compound, space group, system, theory, remark, result, experiment
RuYNaH6, F-43m, -, N12, without LO-TO splitting, ω_max(Γ) 1827 cm-1, -
NiPt2Fe, P4/mmm, under biaxial strain of +0.5% in the (001) plane, PBEsol, -, total magnetic moment per atom 1.17 Bohr magnetons per atom, -
AlSCl, P3m1, +1.5% uniaxial strain along [1-100], HSE06+D3, -, unit-cell edge length a 3.661 angstrom; c-axis lattice parameter 6.307 angstrom; ρ 2.164 g/cm3; mean distance to the closest neighbouring atom 2.151 angstrom; minimum first-shell distance around Cl 2.076 angstrom; longest Cl–neighbour distance in the first coordination sphere 2.076 angstrom, unstrained AlSCl (orthorhombic): density 1.87 g/cm³
Pt4SSe7, P3m1, -, rVV10, -, bulk modulus B_0 54 GPa, -
K3RbCl4, Cmmm, -, r²SCAN, without LO-TO splitting, ω_max(Γ) 155 cm-1, -
BiFeLa3, R3m, under biaxial strain of +1% in the (0001) plane, MACE-MPA-0 (machine-learned potential), without LO-TO splitting, ω_max(Γ) 103 cm-1, -
Nb4TeSe, Imma, -, r2SCAN+D3(BJ), -, mean interatomic distance between tellurium and its 5 nearest neighbouring atoms 2.894 angstrom, -
SrRbH2F, P4/mmm, -, CAM-B3LYP, -, bulk modulus B_0 26 GPa, -
AgGaTe2, I-42d, -, optB88-vdW, -, lowest optical-branch frequency at the BZ center (negative for an imaginary mode) 22.49 cm-1, -
VSe2, P63mc, -, LDA, -, electronic DOS in a window of about ±0.2 eV centered on the Fermi energy 0.787 states/eV per atom; spin polarization around the Fermi energy -1.37 %; maximum atom-resolved spin moment 0.370 μB, -
Ni2Nb, Cmcm, under biaxial strain of -0.8% in the (001) plane, LDA, -, electronic DOS in a window of about ±0.2 eV centered on the Fermi energy 0.684 states/eV per atom, -
CaZrGeO5, P-1, -, PBEsol, -, cell volume per atom 13.2 Å3/atom, -
Au2Sr, Fd-3m, -, SevenNet-l3i5 (machine-learned potential), -, arithmetic mean of the Voigt and Reuss shear moduli 13.49 GPa; Young's modulus (Voigt–Reuss–Hill average) 37.85 GPa; C11 80.35 GPa; C12 57.22 GPa; C44 14.95 GPa; Poisson's ratio (Voigt–Reuss–Hill average) 0.403, -
low-cristobalite AlPO4, -, -, DD-r2SCANH, -, calculated energy gap 10.47 eV, AlPO4 (phase not stated): optical gap 8.1 eV
GaNaK2I4, P2/m, -, PBEsol, -, formation energy -1.26 eV atom⁻¹, -
AgCuAl2Te4, I-4, +3% biaxial strain in the (100) plane, evGW0@r2SCAN, -, calculated smallest direct gap 1.867 eV, -